{"compound": "layered-hexagonal ZnO with zero layer buckling imposed", "system": "clamped to the wurtzite phase's (0001) plane at +3% biaxial strain", "method": "GGA-PBEsol", "remark": "not checked against measurements", "lattice constant a [Å]": 3.326, "lattice constant c [Å]": 4.656}
{"compound": "polar orthorhombic (Pca21) HfO2 with Sm on 6.25% of the cation sites and compensating vacancies on 1.56% of the O sites", "system": "stress-free, one quasi-random Hf30Sm2O63 cell", "method": "GGA-PBEsol", "remark": "not checked against measurements", "lattice constant a [Å]": 5.250, "lattice constant b [Å]": 5.038, "lattice constant c [Å]": 5.077}
{"compound": "TaBaSe3", "space_group": "P6_3/mmc, no. 194", "method": "r²SCAN", "remark": "without dispersion, so weakly bound layers or chains may lie too far apart", "lattice constant a [Å]": 7.239, "lattice constant c [Å]": 5.881}
{"compound": "layered hexagonal (held flat) AlN with Zn on 12.5% of the cation sites and Ti on 12.5% of the cation sites", "system": "stress-free, one quasi-random Al36Zn6Ti6N48 cell", "method": "r2SCAN+rVV10", "remark": "not checked against measurements", "lattice constant a [Å]": 3.329, "lattice constant c [Å]": 4.218}
{"compound": "polar orthorhombic (Pca21) ZrO2", "system": "(111) film at +3% biaxial strain", "method": "r²SCAN", "remark": "not checked against measurements", "lattice constant a [Å]": 5.361, "lattice constant b [Å]": 5.137, "lattice constant c [Å]": 5.142}
{"compound": "polar orthorhombic (Pca21) ZrO2 with Be on 3.12% of the cation sites and compensating vacancies on 1.56% of the O sites", "system": "(111) film at 0% biaxial strain, one quasi-random Zr31BeO63 cell", "method": "DFT-LDA", "remark": "not checked against measurements", "lattice constant a [Å]": 5.213, "lattice constant b [Å]": 5.032, "lattice constant c [Å]": 5.013}
{"compound": "wurtzite AlN with Ca on 16.7% of the cation sites and Zr on 16.7% of the cation sites", "system": "(0001) film at 0% biaxial strain, one quasi-random Al32Ca8Zr8N48 cell", "method": "r2SCAN+rVV10", "remark": "not checked against measurements", "lattice constant a [Å]": 3.306, "lattice constant c [Å]": 5.147}
{"compound": "wurtzite-type Al0.67Sc0.33N substituted with calcium on 18.8% of the cation sites and compensating nitrogen vacancies on 6.25% of the nitrogen sites", "system": "stress-free, one quasi-random Al23Sc16Ca9N45 cell", "method": "r2SCAN+rVV10", "remark": "not checked against measurements", "lattice constant a [Å]": 3.445, "lattice constant c [Å]": 4.827}
{"compound": "r-TiO2 (rutile phase)", "system": "(111) film strained 50% of the way to the lattice of IrO2, space group C2/m, the ideal rutile cell's axes a ≤ b", "method": "r2SCAN+rVV10", "remark": "not checked against measurements; its symmetry isn't settled", "lattice constant a [Å]": 4.565, "lattice constant b [Å]": 4.565, "lattice constant c [Å]": 2.968, "volume per formula unit [Å³]": 30.92, "largest deviation of a cell angle from 90° [degrees]": 0.9}
{"compound": "Ni3Li5N3", "space_group": "P-62m, no. 189", "method": "RPBE", "lattice constant a [Å]": 6.6441, "lattice constant c [Å]": 3.4885}
{"compound": "wurtzite Al0.67Sc0.33N co-doped with Si on 4.17% of cation sites and C on 4.17% of anion sites", "system": "stress-free, one quasi-random Al30Sc16Si2C2N46 cell", "method": "DFT-LDA", "remark": "not checked against measurements", "lattice constant a [Å]": 3.248, "lattice constant c [Å]": 4.904}
{"compound": "lanthanum-doped wurtzite Al0.75Sc0.25N (16.7% of cation sites)", "system": "(0001) film at -3% biaxial strain, one quasi-random Al28Sc12La8N48 cell", "method": "r²SCAN", "remark": "not checked against measurements", "lattice constant a [Å]": 3.269, "lattice constant c [Å]": 5.374}